First-principles data

trigonal K3SnGe2Br9 [#164] was studied in r2SCAN+rVV10, where its conduction-band density-of-states effective mass equals 0.62 m0, its 300 K effective density of conduction-band states NC equals 1.2e+19 cm^-3, its energy difference between the first and second conduction bands equals 0.00 eV, its hole effective mass equals 0.052 m0, its effective hole mass for density of states calculations equals 0.046 m0 and its valence-band effective DOS at 300 K equals 2.5e+17 cm^-3.
RbNpSn2Br8 [P2/m] was studied in r2SCAN+U, where its normalized first moment of the occupied Sn 5s projected density of states about the VBM equals -5.45 eV, its number of electrons in occupied 5p states per Sn atom equals 1.4, its number of electrons in occupied 4p states per Br atom equals 5.4 and its normalized first moment of the occupied Br 4p projected density of states about the VBM equals -2.45 eV.
Ba3CdRu2O9 [P63/mmc] was studied in r²SCAN, where its energy above the ground-state hull equals 0.0 meV atom⁻¹, its cohesive energy (E_coh) equals 5.10 eV per atom and its D_calc equals 6.62 g/cm^3.
Experiment gives Sr3(PO4)2 (trigonal, R-3m) a density of 4.53 g/cm³. monoclinic Sr3(PO4)2 (strontium phosphate) [#14] was studied in r²SCAN, where its energy above the ground-state hull equals 99 meV atom⁻¹, its cohesive energy (E_coh) equals 5.75 eV per atom and its D_calc equals 3.30 g/cm^3.